compound	symmetry	case	functional	defect formation enthalpy ΔHf [eV]
beta-BaZn2As2	-	neutral vacant arsenic site (Va_As), relative to the pure elements, supercell of 25 atoms	PET-OMat-S (machine-learned potential)	1.82
geversite (platinum diantimonide)	-	neutral antimony interstitial (Sb_i), in the antimony-rich limit, using a cell of 48 atoms	PET-OMat-S (machine-learned potential)	3.38
KBa4Sb3O	I4/mcm, tetragonal	neutral oxygen interstitial (O_i), relative to the pure elements, supercell of 36 atoms	r²SCAN	-2.34
Sn4S5Se3	R3m, rhombohedral	neutral antisite sulfur on the tin sublattice (S_Sn) (next to 3 S and 3 Se), relative to the pure elements, supercell of 24 atoms	r²SCAN	3.07